Simulation summary

Calculations on the reaction MoCl5 → MoCl4* + Cl* at a full inhibitor layer of butyl(dimethylamino)dimethylsilane (bound by SiMe2(nBu)(NMe2) → SiC8H20N* + ½ H2; 2.0 per nm²), less one molecule per cell, on bare Mo(110) (1.54 nm² cell) with r²SCAN+rVV10 (remark: not checked against measurements; other bonds change too) yield a reaction energy (from the separated reactants to the adsorbed products) of -7.72 eV.
With RPBE//rev-vdW-DF2, we obtain for the decomposition of the SiH adsorbate to H and Si adatoms on rhodium (211) (remark: not checked against measurements) a reaction energy (each species adsorbed separately) of -0.31 eV.
With r²SCAN+rVV10, we obtain for the reaction O-H* + Hf(NMe2)4 → O-Hf(NMe2)3* + HNMe2 (Hf(NMe2)4 = tetrakis(dimethylamido)hafnium) at a full inhibitor layer of 1,3-dimethylimidazol-2-ylidene (bound by IMe + H* → C5H9N2*; 0.7 per nm²) on amorphous SiO2 with 4.1 OH per nm² (1.45 nm² cell) (remark: not checked against measurements; one patch of a glass that a learned potential made; the slab has a lower form) a reaction energy (from the separated reactants to the adsorbed products) of -2.29 eV and a reaction energy (from the separated reactants to the separated products) of -2.12 eV.
With rev-vdW-DF2//r²SCAN+rVV10, we obtain for the reaction B2H6 → B2H5* + H* on clean Ge(100)-p(2×2) with buckled dimers (1.28 nm² of surface per supercell) (remark: not checked against measurements; other bonds change too) a reaction energy (from the separated reactants to the adsorbed products) of -0.91 eV.
Calculations on CH2N(ads) → CH2(ads) + N(ads) on Al-terminated γ-TiAl(110) with rev-vdW-DF2 (remark: not checked against measurements) yield a reaction energy (each species adsorbed separately) of -1.06 eV.
Calculations on the reaction O-H* + Hf(NEtMe)4 → O-Hf(NEtMe)3* + HNEtMe (Hf(NEtMe)4 = tetrakis(ethylmethylamido)hafnium) at a full inhibitor layer of (dimethylamino)trimethylsilane (bound by SiMe3(NMe2) + H* → SiC3H9* + C2H7N; 2.5 per nm²), less one molecule per cell, on amorphous HfO2 with 6.7 OH per 100 Å² of surface (1.19 nm² of surface per supercell) with rev-vdW-DF2//r²SCAN+rVV10 (remark: not checked against measurements; one patch of a glass that a learned potential made) yield a reaction energy (from the separated reactants to the adsorbed products) of -1.08 eV and a reaction energy (from the separated reactants to the separated products) of -1.52 eV.
Calculations on the etch step *AlCl + *Cl → AlCl2(g) (the Al is an adatom, and takes Cl from the terrace) on Al(111) with its terrace covered by 0.9 Cl per nm² (periodic surface cell, 1.10 nm² in area) with r²SCAN+rVV10 (remark: not checked against measurements; the open-shell product is less sure) yield a reaction energy (to the separated products) of 1.88 eV and a desorption energy of the gaseous product of 2.23 eV.
Calculations on the reaction Ga (second layer) + Si (top layer) → Ga (top layer) + Si (second layer) (direct exchange between the top two layers; the two bonded atoms swap places directly, with no adatom or vacancy to help) on clean silicon (001) 2×1 surface under an equibiaxial in-plane strain of +1.5% (slab model with a 2.44 nm² lateral cell) with HSE06-D3(BJ)//r²SCAN+rVV10 (remark: not checked against measurements; a bare dimer is flat rather than buckled in some state; its electronic state is in doubt; on this stretched face a flat dimer may be lower) yield a reaction energy of -0.43 eV and a reaction energy (to the product, at the best site found) of -0.57 eV.
Calculations on Ti(N(CH3)2)2Cl2* + AlH(CH3)2* → Ti(N(CH3)2)2Cl* + AlH(CH3)2Cl* on the Al-terminated Al3Ti(110) surface with optB88-vdW//rev-vdW-DF2 (remark: this method puts whole depositions too far uphill) yield a reaction energy (each species adsorbed separately) of 0.04 eV.
Calculations on dissociation of adsorbed CH3CH2CH into CH3CH2C* and H* on Si-terminated NiSi2(111) with rev-vdW-DF2 (remark: not checked against measurements) yield a reaction energy (each species adsorbed separately) of 0.56 eV.
With rev-vdW-DF2//r²SCAN+rVV10, we obtain for the reaction GeH2(g) → GeH2* (addition to dangling bonds; the Ge atom bridges the two sites) at the two atoms of the upper terrace's last dimer (bare Si and bare Si) on clean Si(001)-(2×1) surface with rebonded SB step edges (slab model with a 4.73 nm² lateral cell) (remark: not checked against measurements; the steps were kept buckled, though a level form with spins is lower in some methods) a reaction energy (from the separated reactants to the product, at the best site found) of -2.67 eV.
Calculations on the reaction W(CO)6 → W(CO)5* + CO* at a full inhibitor layer of butanethiol (bound by BuSH → C4H9S* + ½ H2; 5.6 per nm²), less one molecule per cell, on pristine (100) surface of TiN (1.78 nm² of surface per supercell) with rev-vdW-DF2//r²SCAN+rVV10 (remark: not checked against measurements; other bonds change too; the reference layer relaxed to a lower form) yield a reaction energy (from the separated reactants to the adsorbed products) of 1.35 eV.
Calculations on SiH3CH2CHCH2* → CH2CHCH2* + SiH3* on Si-terminated RhSi(011) (MnP-type, b < a < c) with optB88-vdW//rev-vdW-DF2 (remark: not checked against measurements) yield a reaction energy (each species adsorbed separately) of -0.81 eV.
Calculations on the reaction CHCHCHCCH* → CHCHCCH* + CH* on Si-terminated IrSi(011) (axes b < a < c) with rev-vdW-DF2 (remark: not checked against measurements) yield a reaction energy (each species adsorbed separately) of 0.68 eV.
With rev-vdW-DF2, we obtain for the reaction RuO(chd)* → RuO* + chd* on Ru(10-15) (chd: 1,3-cyclohexadiene) (remark: this method puts whole depositions too far uphill) a reaction energy (each species adsorbed separately) of -0.45 eV.
Calculations on the reaction Ir(MeCp)* + H* → Ir* + MeCpH* on Ir(111) (MeCpH: 1-methylcyclopentadiene) with r²SCAN+rVV10//rev-vdW-DF2 (remark: this method puts whole depositions too far uphill) yield a reaction energy (each species adsorbed separately) of 1.14 eV.